Simulation summary

Crystal; System; Method; Remark; Result
bare Cu(111); "reaction MoO2Cl2 → MoO2Cl* + Cl* at a full inhibitor layer of acetic acid (bound by AcOH → C2H3O2* + ½ H2; 6.7 per nm²), less one molecule per cell,, 1.48 nm² cell, gas at 10 Pa"; transition-state theory on r²SCAN+rVV10; "not checked against measurements; a small barrier may precede the bound state; from a constrained structure, not a true saddle; the inhibitors move aside, over an unknown barrier; the top is only an upper limit; the top may be a constrained point on the way into the layer; with estimated vibrations"; "lg(A/s⁻¹) for the forward reaction of the adsorbed reactant, T = 400 °C 13.2; log10 of the first-order rate constant for reaction of the adsorbed species, in s⁻¹, at 400 °C 6.8; log10 of the forward rate per site in s⁻¹ at 400 °C, ignoring the reverse reaction 4.2"
bare amorphous HfO2; "reaction C4H9S* → C4H8 + S* + H* at a full inhibitor layer of butanethiol (bound by BuSH → C4H9S* + H*; 0.8 per nm²), 1.19 nm² cell"; r²SCAN+rVV10; one patch of a glass that a learned potential made; interatomic distance across the newly formed H–O bond in the relaxed product 0.96 Å
a-SiO2 slab with 4.1 surface OH per nm²; reaction O-H* + Ru(EtCp)(NC4H4) → O-Ru(NC4H4)* + EtCpH (Ru(EtCp)(NC4H4) = (ethylcyclopentadienyl)(pyrrolyl)ruthenium), 10 Pa gas pressure, 1.45 nm² cell; transition-state theory on r²SCAN+rVV10; "this method missed its lab check on sticking probabilities; a lower path may exist; an upper limit; one patch of a glass that a learned potential made; the adsorbed and transition states count from slightly different forms of the surface; the reference surface relaxed to a lower form; the slab has a lower form"; "log10(r_net / s⁻¹) per site at 150 °C, competing reactions neglected -18.2; log10(r_net / s⁻¹) per site at 250 °C, competing reactions neglected -12.2; log10(r_net / s⁻¹) per site at 350 °C, competing reactions neglected -9.5; log10(r_net / s⁻¹) per site at 450 °C, competing reactions neglected -7.6"
bare (110) face of tungsten; "reaction WF6 → WF5* + F* at a full inhibitor layer of acetylacetone (enol) (bound by Hacac → C5H7O2* + ½ H2; 2.7 per nm²), surface cell area 1.48 nm²"; r²SCAN+rVV10; "not checked against measurements; the adsorbed precursor is ionized, so this holds only at about one per cell; the inhibitors move aside, over an unknown barrier; the top may be a constrained point on the way into the layer"; activation barrier from the adsorbed state 1.14 eV
bare a-Al2O3; reaction Ru(PhEt)(Et-chd) → Ru(PhEt)* + Et-chd (Ru(PhEt)(Et-chd) = (1-ethyl-1,4-cyclohexadiene)(ethylbenzene)ruthenium), 10 Pa gas pressure, 1.11 nm² cell; transition-state theory on HSE06-D3(BJ)//r²SCAN+rVV10; "not checked against measurements; one patch of a glass that a learned potential made"; "Arrhenius activation energy for desorption of the gaseous product at 250 °C 0.97 eV; log10 of the rate coefficient for desorption of the gaseous product in s⁻¹ at 250 °C 7.4"
bare (0001) face of ruthenium; "reaction HfCp2Me2 → C12H15Hf* + H* (by C-H scission; HfCp2Me2 = bis(cyclopentadienyl)dimethylhafnium) at a full inhibitor layer of bis(dimethylamino)dimethylsilane (bound by SiMe2(NMe2)2 → SiC6H17N2* + ½ H2; 1.9 per nm²), surface cell area 1.57 nm²"; r²SCAN+rVV10; "not checked against measurements; an unconfirmed saddle; the inhibitors move aside, over an unknown barrier"; "transition-state level, with the zero of energy at the separated reactants 0.68 eV; activation barrier from the adsorbed state 1.36 eV; transition-state energy difference between the inhibited and uninhibited surfaces (inhibited − uninhibited, each at its best site) 2.06 eV"
native oxide of Co metal (wurtzite CoO(0001) model, 5.7 bridging OH groups per nm²); "tetrakis(dimethylamido)hafnium adsorbed on a full inhibitor layer of bis(dimethylamino)dimethylsilane (bound by SiMe2(NMe2)2 + H* → SiC4H12N* + C2H7N; 2.8 per nm²), less one molecule per cell,, surface cell area 1.40 nm²"; transition-state theory on optB88-vdW//r²SCAN+rVV10; "not checked against measurements; this method nearly closes the oxide's gap; with estimated vibrations"; "Arrhenius desorption activation energy of the intact molecule at 250 °C 0.96 eV; log10 of the rate coefficient for molecular desorption in s⁻¹ at 150 °C 7.7; log10 of the rate coefficient for molecular desorption in s⁻¹ at 250 °C 9.9; log10 of the rate coefficient for molecular desorption in s⁻¹ at 350 °C 11.4"
bare TiN(100) surface; "reaction Ru(cymene)(chd) → Ru(cymene)* + chd* (Ru(cymene)(chd) = (1,3-cyclohexadiene)(p-cymene)ruthenium) at a full inhibitor layer of bis(dimethylamino)dimethylsilane (bound by SiMe2(NMe2)2 → SiC4H12N* + C2H6N*; 1.1 per nm²), surface cell area 1.78 nm²"; r²SCAN+rVV10; "not checked against measurements; a spectator ligand has slipped on or left its metal; other bonds change too"; reaction energy from the separated reactants to the adsorbed products 0.23 eV